{"compound": "tetragonal Al1 Na1 Se4 Zn2", "space_group": "I-42m", "method": "r²SCAN", "m_e* [mₑ]": 0.17}